Simulation summary

crystalline Ti3MoC4 on amorphous HfSiO4 with 7 O/nm² between them
functional: DFT (r2SCAN)
remark: a learned potential made the glass; this method failed its lab check
metal gate effective work function: 4.384 eV

MgS0.1875Se0.8125/InAs0.25P0.75 on InAs0.25P0.75(110)
functional: HSE06 + SOC
valence band lineup (MgS₀.₁₈₇₅Se₀.₈₁₂₅ measured from InAs₀.₂₅P₀.₇₅): -1.559 eV
computed band gap Eg of MgS₀.₁₈₇₅Se₀.₈₁₂₅: 3.517 eV
computed band gap Eg of InAs₀.₂₅P₀.₇₅: 1.082 eV

Cd(0001) on Ta3N5(110) (pseudobrookite structure)
functional: r2SCAN+rVV10
interlayer distance at the interface: 2.29 Å

Au(111) deposited on BeO(112̄0)
functional: r2SCAN+rVV10 with HSE06 band edges
Schottky barrier height for electrons: 6.03 eV

ZnGeAs₂(100) deposited on AlGaAs₂(001) [zincblende (100)], coincidence cell 3
functional: r2SCAN+rVV10
minimum film–substrate interatomic distance: 2.40 Å

amorphous Si0.8Pr0.2O1.9 on GaN
functional: r2SCAN with hybrid band edges
remark: a learned potential made the glass; 4f levels left out
VBO (barrier for holes from GaN into Si₀.₈Pr₀.₂O₁.₉): 1.766 eV

crystalline W₃HfC₄ on an amorphous Al₂O₃ substrate, with 2 O/nm² at the interface
functional: r2SCAN with HSE06 band edges
remark: a learned potential made the glass; doubtful
Schottky barrier height for holes: 3.193 eV

Ni(001) on MgTiO3(10−14) (ilmenite structure)
functional: r2SCAN+rVV10
remark: this method failed a lab check: a work of adhesion's change between two substrates
work of separation: 1.61 J/m²
work of adhesion (lesser of the work of separation and twice the metal surface energy): 1.61 J/m²
contact angle: 117 degrees

InGaAs₂(001) [zincblende (100)]/RbN₃(112) junction
functional: r2SCAN+rVV10 with HSE06 band edges
valence band lineup (InGaAs₂ measured from RbN₃): 2.61 eV
conduction band lineup (InGaAs₂ measured from RbN₃): -2.39 eV

TaNi₂(001) deposited on SnS₂(0001)
functional: r2SCAN+rVV10
shortest distance across the interface: 2.15 Å
interface dipole Δ: -0.72 eV

hexagonal C(0001) deposited on AgInTe₂(110)
functional: r2SCAN+rVV10
shortest distance across the interface: 3.61 Å
interface dipole Δ: -0.17 eV

P4/mmm FePt(100) on Pnma ThS2(001)
functional: r2SCAN+rVV10
shortest distance across the interface: 2.27 Å
interface dipole Δ: 0.31 eV

WSe₂ monolayer contacted by NiTe₂
functional: r2SCAN+rVV10
unrelaxed W_sep: 0.295 J/m²
equilibrium interlayer distance deq: 3.563 Å
work function Φ of the contact: 4.665 eV
ΔE_vac on adding the sheet: -0.109 eV

crystalline Ta₃NbC₄ on an amorphous Al₂O₃ substrate, with 7 O/nm² at the interface
functional: DFT (r2SCAN)
remark: a learned potential made the glass
separated-electrode WF: 5.018 eV

Ru(0001) deposited on Pd₁₃Te₃(111)
functional: r2SCAN+rVV10
work of separation: 3.39 J/m²
shortest distance across the interface: 2.60 Å
contact potential across the interface: 0.59 eV

InP/Zn0.375Mg0.625Se on InP(110)
functional: HSE06 + SOC
valence band lineup (InP measured from Zn₀.₃₇₅Mg₀.₆₂₅Se): 0.982 eV
computed band gap Eg of InP: 1.384 eV
computed band gap Eg of Zn₀.₃₇₅Mg₀.₆₂₅Se: 2.878 eV